* Hf₃Si₂ [P4/mbm], Li-on-Si substitution, 1 out of 12: r²SCAN substitutional energy 3.11 eV
* wurtzite-derived zinc silicon nitride, Co-on-Zn substitution, 1 out of 8: r²SCAN+rVV10 substitutional energy 1.15 eV